DFT results

- Au₂CuTaTe₄ (I222, #23), H interstitial defect: r2SCAN+rVV10, against HSE06's band edges deepest defect level measured from the nearest band edge 0.09 eV, donor transition level below the conduction band minimum 0.52 eV, acceptor level above the VBM 0.09 eV, formation energy of interstitial H⁺ with the Fermi level at the valence band maximum 1.54 eV
- Cu2HgSiTe3Se (Cm), interstitial H: r2SCAN+rVV10, against HSE06's band edges deepest defect level measured from the nearest band edge 0.31 eV, donor transition level below the conduction band minimum 0.31 eV, acceptor level above the VBM 0.40 eV, formation energy of interstitial H⁺ with the Fermi level at the valence band maximum 1.28 eV
- Bi₅Cl₄I₄La₃O₈ (Pmm2, #25), Bi-site Pb: a hydrogen-like model (on r2SCAN+rVV10's band mass) (remark: a hydrogen-like estimate) deepest defect level measured from the nearest band edge 0.01 eV, dopant acceptor ionization energy EA − EV 0.01 eV
- Ag₂CdS₃SeSn (Cm, #8), H interstitial defect: a hydrogen-like model (on r2SCAN+rVV10's band mass) (remark: a hydrogen-like estimate) deepest defect level measured from the nearest band edge 0.02 eV, donor transition level below the conduction band minimum 0.02 eV
- geikielite (MgTiO3) (R-3), interstitial Au: r2SCAN, against HSE06's band edges deepest defect level measured from the nearest band edge 2.59 eV
- AgAu₂TaTe₄ (P-42c, #112), H interstitial defect: r2SCAN+rVV10, against HSE06's band edges deepest defect level measured from the nearest band edge 0.37 eV, donor transition level below the conduction band minimum 1.34 eV, acceptor level above the VBM 0.37 eV, formation energy of interstitial H⁺ with the Fermi level at the valence band maximum 1.37 eV
- AlNOZn (Pmc2₁, #26), Al-site Be: r2SCAN, against HSE06's band edges deepest defect level measured from the nearest band edge 0.85 eV, acceptor level above the VBM 0.85 eV
- Ga₄Ge₃N₁₀Zn₃ (P2₁, #4), Ga-site Mg: r2SCAN, against HSE06's band edges deepest defect level measured from the nearest band edge 0.42 eV, dopant acceptor ionization energy EA − EV 0.42 eV